DFT results

rhombohedral Ti$_{2}$NO (space group R$\bar{3}$m) | PBE | N(E) within ~0.2 eV of E$_{F}$: 0.406 states/eV per atom | ⟨v$_{F}$⟩: 5.328 10⁵ m/s
monoclinic RuCoGeSi (100) (space group P2$_{1}$), 4.6 Å film | PBEsol | surface energy γ: 2.25 J m-2
SnGeO4 (space group P2/c), (001) surface, 7.6 Å film | r2SCAN | EA: 6.46 eV
triclinic ScInSiGeO$_{7}$ (space group P1) | PBE | ΔH$_{f}$: -2.39 eV atom⁻¹